First-principles data

When TiMoTaSe₆ in No. 156 is calculated with DFT-HSE06, the near-Fermi-level density of states (DOS, window half-width ≈ 0.2 eV) is 0.352 states/eV per atom. We ran DFT-r2SCAN on Ti₄CSb₂P in No. 164 and found that its near-Fermi-level density of states (DOS, window half-width ≈ 0.2 eV) is 0.642 states/eV per atom. When CoSn₂ in No. 225 ((001) in-plane biaxial strain of +0.5%) is calculated with DFT-HSE06, the near-Fermi-level density of states (DOS, window half-width ≈ 0.2 eV) is 0.416 states/eV per atom, the average Fermi velocity is 7.901 10⁵ m/s, the elastic strain energy is 0.571 meV per atom and the average in-plane stress (tensile positive) is 0.965 GPa. When PdPtH6 in R-3 (-0.8% biaxial strain in the (10-10) plane) is calculated with r²SCAN+SOC, the near-Fermi-level density of states (DOS, window half-width ≈ 0.2 eV) is 0.128 states/eV per atom, the elastic strain energy is 0.272 meV per atom and the average in-plane stress (tensile positive) is -0.607 GPa. We ran DFT-r2SCAN on ZrIn₂Al in No. 139 (cell parameters taken from ZrIn₂Ga) and found that its near-Fermi-level density of states (DOS, window half-width ≈ 0.2 eV) is 0.299 states/eV per atom, its average Fermi velocity is 7.186 10⁵ m/s, its direction-averaged Drude plasma frequency is 4.753 eV, its Drude plasma frequency for light polarized in the basal plane is 4.898 eV, its c-axis Drude plasma frequency is 4.451 eV and its mean ρ0 × λ over crystal directions is 18.06 10⁻¹⁶ Ω m². When HfNi₂Si₂ in No. 139 (+1% strain applied along the [001] axis) is calculated with MS-B86bl, the near-Fermi-level density of states (DOS, window half-width ≈ 0.2 eV) is 0.531 states/eV per atom, the elastic strain energy is 0.683 meV per atom and the σ (uniaxial, tension positive) is 1.464 GPa. When HfCoGe2 in P4/nmm (+4.5% biaxial strain in the (110) plane) is calculated with DFT-HSE06 (remark: doubtful: the k-mesh, or the interpolation on it, may be too coarse), the near-Fermi-level density of states (DOS, window half-width ≈ 0.2 eV) is 0.297 states/eV per atom. When Ge₃C in No. 166 ((0001) in-plane biaxial strain of +0.8%) is calculated with TM, the near-Fermi-level density of states (DOS, window half-width ≈ 0.2 eV) is 0.072 states/eV per atom. When PrAuGe in No. 186 is calculated with PBEsol+U, the near-Fermi-level density of states (DOS, window half-width ≈ 0.2 eV) is 0.265 states/eV per atom, the DOS spin polarization near EF is 61.41 % and the maximum local spin moment is 1.991 Bohr magnetons. When Ir₅Pt₃ in No. 123 (under an applied pressure of 7.5 GPa) is calculated with r²SCAN+SOC, the near-Fermi-level density of states (DOS, window half-width ≈ 0.2 eV) is 1.198 states/eV per atom. We ran HISS+SOC on YZr₂Au in No. 99 (cell parameters taken from YZr₂Ni) and found that its near-Fermi-level density of states (DOS, window half-width ≈ 0.2 eV) is 0.563 states/eV per atom and its average Fermi velocity is 3.830 10⁵ m/s. When V6AlGe in Amm2 is calculated with DFT-HSE06, the near-Fermi-level density of states (DOS, window half-width ≈ 0.2 eV) is 0.438 states/eV per atom. When Sn₄Se₅ in No. 87 (cell parameters taken from Sn₄S₅) is calculated with DFT-r2SCAN, the near-Fermi-level density of states (DOS, window half-width ≈ 0.2 eV) is 0.381 states/eV per atom. We ran WC on TaNbWMo₃ in No. 6 and found that its near-Fermi-level density of states (DOS, window half-width ≈ 0.2 eV) is 0.506 states/eV per atom. When VCr3B2 in Fmm2 (+0.8% uniaxial strain along [001]) is calculated with DFT-r2SCAN, the near-Fermi-level density of states (DOS, window half-width ≈ 0.2 eV) is 0.746 states/eV per atom, the elastic strain energy is 0.784 meV per atom and the σ (uniaxial, tension positive) is 3.394 GPa. When ScPdCuGe2 in I-4m2 (-3.6% biaxial strain in the (001) plane, other dimensions held) is calculated with DFT-r2SCAN, the near-Fermi-level density of states (DOS, window half-width ≈ 0.2 eV) is 0.332 states/eV per atom, the elastic strain energy is 36.98 meV per atom and the average in-plane stress (tensile positive) is -10.96 GPa.